Calculated properties

With vdW-DF3-opt2, we obtain for Au5Pt3 (P4/mmm) a density of electronic states g(E) within roughly 0.2 eV on either side of the Fermi level of 0.513 states/eV per atom.
With optB88-vdW, we obtain for TiRu2IrAl2 (#65) a density of electronic states g(E) within roughly 0.2 eV on either side of the Fermi level of 0.401 states/eV per atom.
Calculations on ScZr4Cd (#65) with optPBE-vdW (remark: doubtful: the average over energy may be far from the value at the Fermi level itself, and can even change the other way) yield a density of electronic states g(E) within roughly 0.2 eV on either side of the Fermi level of 1.320 states/eV per atom.
With TM, we obtain for Ti2GaO (R3m) (remark: doubtful: the cell isn't fully relaxed) a density of electronic states g(E) within roughly 0.2 eV on either side of the Fermi level of 0.736 states/eV per atom and a ⟨v_F⟩ of 1.895 10⁵ m/s.
With WC, we obtain for ScCu3 (#225) a density of electronic states g(E) within roughly 0.2 eV on either side of the Fermi level of 0.644 states/eV per atom and a ⟨v_F⟩ of 5.161 10⁵ m/s.
With rSCAN, we obtain for BaNi2Si2 (#12) a density of electronic states g(E) within roughly 0.2 eV on either side of the Fermi level of 0.366 states/eV per atom.
Calculations on MnIn (#191) (+1% uniaxial strain along [11-20]) with r2SCAN meta-GGA yield a density of electronic states g(E) within roughly 0.2 eV on either side of the Fermi level of 0.482 states/eV per atom, a spin polarisation near the Fermi level of -41.45 %, a maximum local spin moment of 3.914 Bohr magnetons, a strain energy E_s of 0.745 meV atom⁻¹ and a uniaxial stress (tension positive) of 1.149 GPa.
Calculations on PdIn2 (#225) with DFT (PBEsol) yield a density of electronic states g(E) within roughly 0.2 eV on either side of the Fermi level of 0.378 states/eV per atom, a ⟨v_F⟩ of 11.69 10⁵ m/s, a G_H of 27.47 GPa, an E_Hill of 74.90 GPa, a c11 of 125.3 GPa and a c12 of 74.44 GPa.
With DFT (PBEsol), we obtain for Ta2WMo (Fm-3m) a density of electronic states g(E) within roughly 0.2 eV on either side of the Fermi level of 0.664 states/eV per atom and a ⟨v_F⟩ of 7.175 10⁵ m/s.
Calculations on Ti6Zn2C (#123) with optPBE-vdW yield a density of electronic states g(E) within roughly 0.2 eV on either side of the Fermi level of 0.930 states/eV per atom.
Calculations on AlB2-type NbB2 (#191) with HSE06 hybrid DFT yield a density of electronic states g(E) within roughly 0.2 eV on either side of the Fermi level of 0.283 states/eV per atom and a ⟨v_F⟩ of 9.850 10⁵ m/s.
With r²SCAN+SOC, we obtain for Ti2AlSiGe (Imm2) a density of electronic states g(E) within roughly 0.2 eV on either side of the Fermi level of 0.491 states/eV per atom.
With rev-vdW-DF2, we obtain for BaPdSbO6 (#149) a density of electronic states g(E) within roughly 0.2 eV on either side of the Fermi level of 0.846 states/eV per atom.
Calculations on HfCuPd3Zn (R3m) with DFT-LDA yield a density of electronic states g(E) within roughly 0.2 eV on either side of the Fermi level of 0.509 states/eV per atom.
With DFT (PBEsol), we obtain for SrAgZnGa (#160) (on the lattice of SrPdZnGa) a density of electronic states g(E) within roughly 0.2 eV on either side of the Fermi level of 0.492 states/eV per atom, a ⟨v_F⟩ of 5.820 10⁵ m/s, a free-carrier plasma energy averaged over all directions of 5.137 eV, an ab-plane unscreened plasma frequency of 5.901 eV, a direction-averaged ρλ of 14.28 10⁻¹⁶ Ω m² and a basal-plane resistivity scaling figure of merit (ρ_0λ) of 11.09 10⁻¹⁶ Ω m².
In the lab, unstrained Ni3Fe (Pm-3m) shows an ordered moment of 3 μB (for Fe, ordered alloy, approximate value, neutron scattering). Calculations on awaruite (Ni3Fe) (+2.4% biaxial strain in the (001) plane) with DFT-LDA yield a density of electronic states g(E) within roughly 0.2 eV on either side of the Fermi level of 0.775 states/eV per atom, a ⟨v_F⟩ of 2.830 10⁵ m/s, a spin polarisation near the Fermi level of -59.28 %, a maximum local spin moment of 2.815 Bohr magnetons, a strain energy E_s of 10.63 meV atom⁻¹ and an average in-plane stress (σ_xx + σ_yy)/2 (tensile > 0) of 5.896 GPa.
Calculations on Sr2GeAl7 (P-4m2) with DFT-LDA yield a density of electronic states g(E) within roughly 0.2 eV on either side of the Fermi level of 0.279 states/eV per atom.
Calculations on Nb5Ru (Cmmm) with SG4 yield a density of electronic states g(E) within roughly 0.2 eV on either side of the Fermi level of 0.739 states/eV per atom.
With HSE06 hybrid DFT, we obtain for Pb3SiGe4 (Amm2) a density of electronic states g(E) within roughly 0.2 eV on either side of the Fermi level of 0.101 states/eV per atom, a G_H of 27.66 GPa, an E_Hill of 69.70 GPa, a Poisson's ratio (Voigt–Reuss–Hill average) of 0.260, an aggregate compressional wave velocity V_P of 3.553 km s⁻¹ and a polycrystalline transverse sound velocity of 2.023 km s⁻¹.
With DFT-LDA, we obtain for BaPdGeSi2 (I4mm) a density of electronic states g(E) within roughly 0.2 eV on either side of the Fermi level of 0.327 states/eV per atom.
Calculations on MnFe7 (#225) with AM05+SOC yield a density of electronic states g(E) within roughly 0.2 eV on either side of the Fermi level of 1.267 states/eV per atom, a maximum local spin moment of 3.011 Bohr magnetons and a maximum absolute local orbital moment of 0.066 Bohr magnetons.
With DFT (PBEsol), we obtain for LaTi5Al4 (P4/mmm) (on the lattice of LaSc5Al4) a density of electronic states g(E) within roughly 0.2 eV on either side of the Fermi level of 1.422 states/eV per atom, a spin polarisation near the Fermi level of 6.95 % and a maximum local spin moment of 0.729 Bohr magnetons.
With MS-B86bl, we obtain for MoCu2Ag (#123) a density of electronic states g(E) within roughly 0.2 eV on either side of the Fermi level of 0.503 states/eV per atom and a ⟨v_F⟩ of 5.290 10⁵ m/s.
With r2SCAN meta-GGA, we obtain for Mg3Hf2Ru (#123) a density of electronic states g(E) within roughly 0.2 eV on either side of the Fermi level of 0.841 states/eV per atom, a free-carrier plasma energy averaged over all directions of 3.861 eV, an ab-plane unscreened plasma frequency of 4.331 eV, an unscreened plasma frequency along c of 2.682 eV, a direction-averaged ρλ of 12.09 10⁻¹⁶ Ω m² and a basal-plane resistivity scaling figure of merit (ρ_0λ) of 9.807 10⁻¹⁶ Ω m².